According to PBE+D3(BJ), a neutral selenium-site vacancy (V(Se)) (site 3 of 3) in Sb2TeSe in #156 (36-atom host supercell, chemical potentials taken from the elemental phases) (remark: doubtful) has a formation energy of 2.11 eV.

According to GGA-PBEsol, a neutral Te-on-In antisite in AgInTe2 in R-3m (28-atom cell, from the pure elements) has a formation energy of 0.57 eV.

According to GGA-PBE, a neutral interstitial hydrogen atom (H(i)) in hexagonal MoTe2 (Te-rich limit, 24-atom supercell) (remark: doubtful: it includes the strain energy of another functional's geometry) has a formation energy of 0.67 eV.

According to PBE+rVV10L, a neutral arsenic-site vacancy (V(As)) (site 2 of 5) in InGa4As5 in #8 (30-atom host supercell, chemical potentials taken from the elemental phases) (remark: doubtful: it includes the strain energy of another functional's geometry) has a formation energy of 3.06 eV.

According to GGA-PBEsol, a neutral Ge vacancy (4-fold site) in LiSr2Ge3 in Pnnm (48-atom cell, from the pure elements) has a formation energy of 1.71 eV.

Experiment gives Ag (Fm-3m) a vacancy formation energy of 1.1 eV (monovacancy). At the WC level, a neutral Ag vacancy in Ag in Fm-3m (27-atom cell, from the pure elements) (remark: doubtful: it includes the strain energy of another functional's geometry) shows a formation energy of 1.34 eV.

According to PET-OMat-S (machine-learned potential), a neutral scandium-on-indium antisite (Sc(In)) in InScO3 in #155 (40-atom host supercell, chemical potentials taken from the elemental phases) has a formation energy of -4.93 eV.

According to PET-OMat-S+D3(BJ) (machine-learned potential), a neutral zirconium-site vacancy (V(Zr)) in ZrTiS4 in #164 (24-atom supercell at +1% equibiaxial strain parallel to (0001), pure elements as reservoirs) has a formation energy of 8.99 eV.

According to MACE-MPA-0+D3(BJ) (machine-learned potential), a neutral interstitial xenon atom (Xe(i)) in wurtzite CdO in #186 (O-rich limit, 36-atom supercell) has a formation energy of 3.26 eV.

At the SCAN level, a neutral sulfur-site vacancy (V(S)) (site 2 of 6) in WMo3S6Se2 in #8 (24-atom host supercell, chemical potentials taken from the elemental phases) (remark: doubtful: it includes the strain energy of another functional's geometry) shows a formation energy of 3.32 eV.

At the GGA-PBEsol level, a neutral N vacancy (site 2 of 2) in TaNbN in P31m (27-atom cell, from the pure elements) shows a formation energy of 4.04 eV.

According to PET-OMat-S (machine-learned potential), a neutral arsenic interstitial (As(i)) in B2AlAsSb2 in #156 (24-atom host supercell, chemical potentials taken from the elemental phases) has a formation energy of 3.45 eV.

At the r²SCAN level, a neutral oxygen-site vacancy (V(O)) in GdH3O3 in #176 (28-atom host supercell, chemical potentials taken from the elemental phases) (remark: doubtful: it includes the strain energy of another functional's geometry) shows a formation energy of 4.14 eV.

According to r2SCAN+D3(BJ), a neutral iodine interstitial (I(i)) in Y2GeI2 in #166 (35-atom host supercell, chemical potentials taken from the elemental phases) (remark: doubtful: it includes the strain energy of another functional's geometry) has a formation energy of 2.33 eV.

At the r2SCAN+rVV10 level, a neutral beryllium-site vacancy (V(Be)) (12-fold site) in Be12Ti in #12 (Ti-rich limit, 26-atom supercell) (remark: doubtful: it includes the strain energy of another functional's geometry) shows a formation energy of 1.62 eV.

According to GGA-PBE, a neutral Si-on-Ge antisite (3-fold site) in SnSi5C4Ge2 in P3m1 (36-atom cell, from the pure elements) has a formation energy of -0.34 eV.